Computed values

DFT (LDA) gives SrCaAu₂ [Fm3̄m] a calculated band gap of 0.0 eV. DFT (r2SCAN) predicts that InCu [P63/mmc] (at 10 GPa) has a lattice constant a of 4.050 Å, a lattice constant c of 4.767 Å, a density of 8.747 g/cm³, a mean distance to the nearest neighbour of 2.504 Å, a shortest distance from Cu to its first shell of neighbours of 2.384 Å and a longest distance from Cu to its first shell of neighbours of 2.625 Å. DFT (r2SCAN) predicts that Ca₄MgZnP₂As₂ [Cm] has a hole mass (harmonic mean over directions) of 0.516 m_e, a highest zone-centre vibration of the computed cell of 369.1 cm⁻¹ and an energy of mixing from Ca2MgPAs and Ca2ZnPAs in the Cmc21 structure of 3.942 meV/atom. r²SCAN+D4 gives K3TeO3F3 [R3] a mean electron effective mass of 0.76 m_e.